Computed values

| compound | symmetry | theory | bulk modulus B [GPa] |
|---|---|---|---|
| LaAuAlGa5 | P4mm, no. 99 | PET-OMAD-S (machine-learned potential) | 73 |